Computed values

Task: estimate the RPBE//rev-vdW-DF2 result for atomic B adlayer on Mo(111) (simulation cell of 1.2 nm² in the surface plane) (remark: the surface itself rearranges).
Answer: mean energy of formation per adsorbate from BH3(g) and H2(g) at 14.1 per nm² -1.48 eV